[ωB97M-V//PBE0-D3(BJ)] gaseous Mn(dmamp)2, dmamp: 1-dimethylamino-2-methyl-2-propoxo: energy of the quartet relative to the sextet = 55.7 kJ/mol